Formula	Symmetry	System	Functional	Remark	Formation energy from the elements [eV/atom]
Hf5C4O	R-3m	-	DFT-r2SCAN	-	-1.46
tetragonal TiGeO4	I-4, no. 82	-	r2SCAN+D3(BJ)-ATM	-	-2.45
orthorhombic FeNb4Zr2As2	Amm2, no. 38	-	DFT-r2SCAN	-	-0.43
orthorhombic GeSi5	Fmm2, no. 42	-	DFT-PBEsol	-	0.11
rhombohedral Mn2GaLiO6	R3, no. 146	spin-polarized, FM	SCAN	doubtful: it includes the strain energy of another functional's geometry	-2.11
AgAlTe2	I-42d	-	DFT (LDA)	-	-0.24
Ti4AlGeC2	P-6m2	-	mBEEF	-	-0.83
rhombohedral MgLaPO	R-3m, no. 166	-	DFT-r2SCAN	-	-2.29
monoclinic Cu2HfK2S4	C2/m, no. 12	-	DFT-HSE06	-	-1.23
tetragonal Ga3Rh2Ru	P4/mmm, no. 123	-	optPBE-vdW	-	-0.52
Ba7ScBi2O2	I4/mmm	-	DFT-PBEsol	-	-1.18
cubic AlFeRuCr	F-43m, no. 216	-	DFT-PBEsol	-	-0.23
rhombohedral ReNaF6	R-3m, no. 166	-	DFT-r2SCAN	-	-2.46
Pd2AlGe	P21/c	-	r2SCAN+SOC	doubtful: it includes the strain energy of another functional's geometry	-0.60
zircon-type CrLuO4	-	spin-polarized, FM	DFT-PBEsol	-	-2.65
monoclinic AgAu5Pd6	P2/m, no. 10	-	DFT-PBEsol	-	-0.08
cubic Au6BBi2	Fm-3m, no. 225	-	DFT-r2SCAN	-	0.23
tetragonal CaSiN2	P4/nmm, no. 129	-	MACE-MPA-0 (machine-learned potential)	-	-1.03
monoclinic RuCo4Rh3	Cm, no. 8	-	DFT-PBEsol	-	0.10
Cd3HgSeS3	Ima2	-	DFT-r2SCAN	-	-0.63
orthorhombic Pb2Au5Ca	Immm, no. 71	-	MACE-MPA-0 (machine-learned potential)	-	-0.26
orthorhombic ZnSr4Si3	Pmm2, no. 25	-	MACE-MPA-0 (machine-learned potential)	-	-0.39
hexagonal CuZrSi	P63/mmc, no. 194	-	SevenNet-0 (machine-learned potential)	-	-0.64
tetragonal InLi2SrGe	I4mm, no. 107	-	PET-OMAD-S (machine-learned potential)	-	-0.37